DFT results

[r²SCAN+rVV10] α-cristobalite SiO2(101) with 4.9 single Si-OH groups per nm², reaction O-Ti(C5H5)(NMe2)2* + O3 → O-Ti(NMe2)2(C5H5O3)* (oxidant's insertion; following O-H* + TiCp(NMe2)3 → O-Ti(C5H5)(NMe2)2* + HNMe2; the grafted Ti is bonded to one O of the surface), slab model with a 1.63 nm² lateral cell: zero-point correction to the transition-state energy (relative to the separated reactants) = 0.03 eV, zero-point correction to the reaction energy (from the separated reactants to the product) = 0.12 eV